Computed values

Compound & Symmetry & System & Functional & Result \\
\hline
iron chromium bromide (Fe$_{2}$CrBr$_{6}$) & Pnnm, no. 58 & element: Cr & r2SCAN+U (U by linear response) & r2SCAN+U band gap (on-site term only, from r2SCAN linear response) 2.92 eV \\
ThFeNi₂Pt₂ & Pmma, orthorhombic & - & r2SCAN meta-GGA & E$_{form}$ -0.67 eV/atom \\
palladium chloride (PdCl$_{3}$) & Immm, no. 71 & - & HSE06 hybrid DFT & calculated energy band gap 0.24 eV \\
LiBO$_{2}$ & P2$_{1}$/c, no. 14 & - & r2SCAN meta-GGA & G 36.6 GPa; Young's modulus of elasticity 92 GPa \\